Calculated properties

AgCdVO4 in Pnma | r2SCAN | formation energy per atom -1.76 eV per atom
ThBrCl3 in Cmcm, no. 63 | r2SCAN+rVV10 | formation energy per atom -2.32 eV per atom
C2H7N9O3 in P-1 | r2SCAN+rVV10 | formation energy per atom -0.14 eV per atom
ordered Sr0.5Ca3.5Mn3FeO12 in Amm2, no. 38 | r2SCAN+U | formation energy per atom -2.44 eV per atom
Pd3Sn in Pmmn, no. 59 | r2SCAN | formation energy per atom -0.48 eV per atom
Mg14AlSi in Amm2 | r2SCAN | formation energy per atom 0.04 eV per atom
LaPt2Zn9 in I41/amd | r2SCAN | formation energy per atom -0.49 eV per atom
Ta2Fe5AlB2 in P4/mbm, no. 127 | r2SCAN | formation energy per atom -0.30 eV per atom
PdAu2Ga3 in Pmc21 | r2SCAN | formation energy per atom -0.34 eV per atom
CoNb2O6 in C2/m, no. 12 | r2SCAN+U | formation energy per atom -2.61 eV per atom
CuAu8 in I4/mmm, no. 139 | r2SCAN | formation energy per atom -0.01 eV per atom
Ca3Au3Ge in C2/m | r2SCAN | formation energy per atom -0.77 eV per atom
Cs2PdPo2 in Immm, no. 71 | r2SCAN+rVV10 | formation energy per atom -0.81 eV per atom
Rb2LiAgF6 in Fm-3m, no. 225 | r2SCAN | formation energy per atom -2.38 eV per atom
K5O2Cl2 in C2/m, no. 12 | r2SCAN+rVV10 | formation energy per atom -1.61 eV per atom
PtAl3 in P2_1/m, no. 11 | r2SCAN | formation energy per atom -0.68 eV per atom